reaction Cu(acac)2(g) + 4 Al(CH3)3(g) → CuAl2(s) + 2 Al(acac)(CH3)2(g) + 8 CH3(g), acac: acetylacetonate; rev-vdW-DF2 (remark: this method missed its lab check, putting depositions too far uphill); reaction energy without zero-point or thermal corrections: 8.63 eV; free energy change of the reaction at 200 °C, 1 bar of each gas: 5.06 eV; free energy change of the reaction at 300 °C, 1 bar of each gas: 4.45 eV; free energy change of the reaction at 400 °C, 1 bar of each gas: 3.84 eV
the reaction 3 MoO2Cl2(g) + 4 N2H4(g) → Mo(s) + 2 MoOCl3(g) + 4 H2(g) + 4 N2(g) + 4 H2O(g); optB88-vdW//rev-vdW-DF2 (remark: this method missed its lab check, putting depositions too far uphill); reaction energy without zero-point or thermal corrections: -0.33 eV; free energy change of the reaction at 200 °C, 1 bar of each gas: -6.21 eV; free energy change of the reaction at 300 °C, 1 bar of each gas: -7.19 eV; free energy change of the reaction at 400 °C, 1 bar of each gas: -8.18 eV
the reaction 5/3 AlH3(N(CH3)3)(g) + WCl5(g) → W(s) + 5/3 AlCl3(g) + 5/3 N(CH3)3(g) + 5/2 H2(g); RPBE//rev-vdW-DF2 (remark: this method missed its lab check, putting depositions too far uphill); reaction energy without zero-point or thermal corrections: -4.63 eV; free energy change of the reaction at 200 °C, 1 bar of each gas: -6.60 eV; free energy change of the reaction at 300 °C, 1 bar of each gas: -6.97 eV; free energy change of the reaction at 400 °C, 1 bar of each gas: -7.36 eV
reaction Ru(dmbd)(CO)3(g) + 2 CH3CH2OH(g) → Ru(s) + 2 CH3CHO(g) + 2 CH3CCH(g) + 3 HCHO(g), dmbd: 2,3-dimethylbutadiene; RPBE//rev-vdW-DF2 (remark: this method missed its lab check, putting depositions too far uphill); reaction energy without zero-point or thermal corrections: 6.40 eV; free energy change of the reaction at 200 °C, 1 bar of each gas: 2.71 eV; free energy change of the reaction at 300 °C, 1 bar of each gas: 2.06 eV; free energy change of the reaction at 400 °C, 1 bar of each gas: 1.41 eV
the reaction Ir(hfac)(CO)2(g) + 1/2 SiH4(g) → Ir(s) + 1/2 SiH3OC(CF3)(CHC(CF3)(O))(g) + 1/2 Hhfac(g) + 2 CO(g), Hhfac: hexafluoroacetylacetone (enol), hfac: hexafluoroacetylacetonate; r2SCAN+rVV10//rev-vdW-DF2 (remark: this method missed its lab check, putting depositions too far uphill); reaction energy without zero-point or thermal corrections: 1.05 eV; free energy change of the reaction at 200 °C, 1 bar of each gas: -0.17 eV; free energy change of the reaction at 300 °C, 1 bar of each gas: -0.41 eV; free energy change of the reaction at 400 °C, 1 bar of each gas: -0.64 eV
net deposition reaction 5 Ti(N(CH3)2)4(gas) + 6 Si2Cl6(gas) = Ti5Si3(solid) + 9 SiCl4(gas) + 20 CH3NCH2(gas) + 10 H2(gas); rev-vdW-DF2 (remark: this method missed its lab check, putting depositions too far uphill); reaction energy without zero-point or thermal corrections: 26.36 eV; free energy change of the reaction at 200 °C, 1 bar of each gas: 4.48 eV; free energy change of the reaction at 300 °C, 1 bar of each gas: 0.67 eV; free energy change of the reaction at 400 °C, 1 bar of each gas: -3.15 eV
the reaction Ti(N(CH3)2)3Cp(g) → TiN(s) + 21/4 C(s) + N2(g) + 23/4 CH4(g); RPBE//rev-vdW-DF2 (remark: this method missed its lab check, putting depositions too far uphill); reaction energy without zero-point or thermal corrections: -5.72 eV; free energy change of the reaction at 200 °C, 1 bar of each gas: -9.69 eV; free energy change of the reaction at 300 °C, 1 bar of each gas: -10.42 eV; free energy change of the reaction at 400 °C, 1 bar of each gas: -11.12 eV
reaction MoI4(g) + 4 SiH3Cl(g) → MoSi2(s) + 2 SiCl2(g) + 6 H2(g) + 2 I2(g), per MoI4 consumed; rev-vdW-DF2 (remark: this method missed its lab check, putting depositions too far uphill); reaction energy without zero-point or thermal corrections: 1.79 eV; free energy change of the reaction at 200 °C, 1 bar of each gas: -1.09 eV; free energy change of the reaction at 300 °C, 1 bar of each gas: -1.63 eV; free energy change of the reaction at 400 °C, 1 bar of each gas: -2.17 eV
reaction Cu(P(CH3)3)Cp(g) + 25/4 O2(g) → Cu(s) + P(CH3)3(g) + 5 CO2(g) + 5/2 H2O(g); RPBE//rev-vdW-DF2 (remark: this method missed its lab check, putting depositions too far uphill); reaction energy without zero-point or thermal corrections: -26.28 eV; free energy change of the reaction at 200 °C, 1 bar of each gas: -26.72 eV; free energy change of the reaction at 300 °C, 1 bar of each gas: -26.84 eV; free energy change of the reaction at 400 °C, 1 bar of each gas: -26.97 eV
reaction 5 MoCl5(g) + 34/3 SiH3CH3(g) → Mo5Si3(s) + 25/3 SiCl3CH3(g) + 31/2 H2(g) + 3 CH4(g); RPBE//rev-vdW-DF2 (remark: this method missed its lab check, putting depositions too far uphill); reaction energy without zero-point or thermal corrections: -20.65 eV; free energy change of the reaction at 200 °C, 1 bar of each gas: -25.23 eV; free energy change of the reaction at 300 °C, 1 bar of each gas: -26.10 eV; free energy change of the reaction at 400 °C, 1 bar of each gas: -27.01 eV
the reaction Sc(MeCp)3(g) + 3 SiH2I2(g) → ScSi(s) + 3 cyclo[C(CH2)CHCHCHCH](g) + 2 SiHI3(g) + 7/2 H2(g); optB88-vdW//rev-vdW-DF2 (remark: this method missed its lab check, putting depositions too far uphill); reaction energy without zero-point or thermal corrections: 5.46 eV; free energy change of the reaction at 200 °C, 1 bar of each gas: 2.11 eV; free energy change of the reaction at 300 °C, 1 bar of each gas: 1.53 eV; free energy change of the reaction at 400 °C, 1 bar of each gas: 0.95 eV
the reaction HfCp2Cl2(g) + 0.541 Si3H8(g) → HfSi(s) + 1.607 CpH(g) + 0.623 SiCl2(g) + 0.9836 C2H4(g) + 0.7541 HCl(g); rev-vdW-DF2 (remark: this method missed its lab check, putting depositions too far uphill); reaction energy without zero-point or thermal corrections: 3.19 eV; free energy change of the reaction at 200 °C, 1 bar of each gas: 1.54 eV; free energy change of the reaction at 300 °C, 1 bar of each gas: 1.18 eV; free energy change of the reaction at 400 °C, 1 bar of each gas: 0.84 eV
reaction CoCp2(g) + CH3CH(CH3)OH(g) → Co(s) + 2 CpH(g) + CH3C(CH3)O(g); rev-vdW-DF2 (remark: this method missed its lab check, putting depositions too far uphill); reaction energy without zero-point or thermal corrections: 0.36 eV; free energy change of the reaction at 200 °C, 1 bar of each gas: -0.57 eV; free energy change of the reaction at 300 °C, 1 bar of each gas: -0.74 eV; free energy change of the reaction at 400 °C, 1 bar of each gas: -0.91 eV
the reaction Ti(N(CH3)2)3Cp(g) + 2 SiHCl3(g) → TiSi(s) + SiCl4(g) + 4 C2H4(g) + 3 HCN(g) + 2 H2(g) + 2 HCl(g); RPBE//rev-vdW-DF2 (remark: this method missed its lab check, putting depositions too far uphill); reaction energy without zero-point or thermal corrections: 7.52 eV; free energy change of the reaction at 200 °C, 1 bar of each gas: 0.26 eV; free energy change of the reaction at 300 °C, 1 bar of each gas: -1.06 eV; free energy change of the reaction at 400 °C, 1 bar of each gas: -2.37 eV
the reaction Ni(CO)4(g) + 4 N2O(g) → Ni(s) + 4 CO2(g) + 4 N2(g); r2SCAN+rVV10//rev-vdW-DF2 (remark: this method missed its lab check, putting depositions too far uphill); reaction energy without zero-point or thermal corrections: -11.61 eV; free energy change of the reaction at 200 °C, 1 bar of each gas: -13.42 eV; free energy change of the reaction at 300 °C, 1 bar of each gas: -13.78 eV; free energy change of the reaction at 400 °C, 1 bar of each gas: -14.13 eV
the reaction Cu(hfac)(vtms)(g) → SiO2(s) + Cu(s) + 33/4 C(s) + 7/4 CH4(g) + 6 HF(g), hfac: hexafluoroacetylacetonate, vtms: vinyltrimethylsilane, SiC5H12; rev-vdW-DF2 (remark: this method missed its lab check, putting depositions too far uphill); reaction energy without zero-point or thermal corrections: -8.85 eV; free energy change of the reaction at 200 °C, 1 bar of each gas: -13.02 eV; free energy change of the reaction at 300 °C, 1 bar of each gas: -13.82 eV; free energy change of the reaction at 400 °C, 1 bar of each gas: -14.61 eV
reaction MoF6(g) + 3/2 N2H4(g) → MoN(s) + N2(g) + 6 HF(g); rev-vdW-DF2 (remark: this method missed its lab check, putting depositions too far uphill); reaction energy without zero-point or thermal corrections: -0.02 eV; free energy change of the reaction at 200 °C, 1 bar of each gas: -3.30 eV; free energy change of the reaction at 300 °C, 1 bar of each gas: -3.91 eV; free energy change of the reaction at 400 °C, 1 bar of each gas: -4.52 eV
reaction 2 Co(acac)2(g) + 7 Si2Cl6(g) → Co2Si(s) + 13 SiCl2(g) + 6 C2H2(g) + 8 CO(g) + 16 HCl(g), acac: acetylacetonate; RPBE//rev-vdW-DF2 (remark: this method missed its lab check, putting depositions too far uphill); reaction energy without zero-point or thermal corrections: 48.67 eV; free energy change of the reaction at 200 °C, 1 bar of each gas: 19.50 eV; free energy change of the reaction at 300 °C, 1 bar of each gas: 14.19 eV; free energy change of the reaction at 400 °C, 1 bar of each gas: 8.90 eV
reaction Rh(MeCp)(chd)(g) + 53/2 N2O(g) → Rh(s) + 12 CO2(g) + 5 H2(g) + 53/2 N2(g) + 5/2 H2O(g), chd: 1,3-cyclohexadiene; optB88-vdW//rev-vdW-DF2 (remark: this method missed its lab check, putting depositions too far uphill); reaction energy without zero-point or thermal corrections: -63.44 eV; free energy change of the reaction at 200 °C, 1 bar of each gas: -78.19 eV; free energy change of the reaction at 300 °C, 1 bar of each gas: -80.84 eV; free energy change of the reaction at 400 °C, 1 bar of each gas: -83.55 eV
reaction Co(Me-amd)2(g) + Si2H6(g) → CoSi2(s) + 2 CH3CHNCH3(g) + 2 HCN(g) + 4 H2(g), Me-amd: N,N'-dimethylacetamidinate; r2SCAN+rVV10//rev-vdW-DF2 (remark: this method missed its lab check, putting depositions too far uphill); reaction energy without zero-point or thermal corrections: 1.40 eV; free energy change of the reaction at 200 °C, 1 bar of each gas: -2.77 eV; free energy change of the reaction at 300 °C, 1 bar of each gas: -3.52 eV; free energy change of the reaction at 400 °C, 1 bar of each gas: -4.26 eV
the reaction 28/5 CuAl(s) + [CuCl]4(g) → 16/15 Cu9Al4(s) + 2/3 [AlCl3]2(g); rev-vdW-DF2 (remark: this method missed its lab check, putting depositions too far uphill); reaction energy without zero-point or thermal corrections: -5.83 eV; free energy change of the reaction at 200 °C, 1 bar of each gas: -5.38 eV; free energy change of the reaction at 300 °C, 1 bar of each gas: -5.30 eV; free energy change of the reaction at 400 °C, 1 bar of each gas: -5.21 eV
reaction 3 Mo(N(CH3)2)4(g) + SiHCl3(g) → Mo3Si(s) + 12 CH3NCH2(g) + 5 H2(g) + 3 HCl(g); RPBE//rev-vdW-DF2 (remark: this method missed its lab check, putting depositions too far uphill); reaction energy without zero-point or thermal corrections: 7.92 eV; free energy change of the reaction at 200 °C, 1 bar of each gas: -5.27 eV; free energy change of the reaction at 300 °C, 1 bar of each gas: -7.60 eV; free energy change of the reaction at 400 °C, 1 bar of each gas: -9.93 eV
reaction Ni(EtCp)2(g) + 2 SiH3N(CH3)2(g) → NiSi2(s) + 2 cyclo[C(CHCH3)CHCHCHCH](g) + 2/7 cyclo[C(CCH2)CHCHCHCH](g) + 2 HCN(g) + 57/7 H2(g); rev-vdW-DF2 (remark: this method missed its lab check, putting depositions too far uphill); reaction energy without zero-point or thermal corrections: 6.09 eV; free energy change of the reaction at 200 °C, 1 bar of each gas: -1.10 eV; free energy change of the reaction at 300 °C, 1 bar of each gas: -2.30 eV; free energy change of the reaction at 400 °C, 1 bar of each gas: -3.52 eV
the reaction 1/14 Mo5Si3(s) + Si2Cl6(g) → 5/14 MoSi2(s) + 3/2 SiCl4(g); optB88-vdW//rev-vdW-DF2 (remark: not checked against measurements); reaction energy without zero-point or thermal corrections: -0.25 eV; free energy change of the reaction at 200 °C, 1 bar of each gas: -0.50 eV; free energy change of the reaction at 300 °C, 1 bar of each gas: -0.55 eV; free energy change of the reaction at 400 °C, 1 bar of each gas: -0.59 eV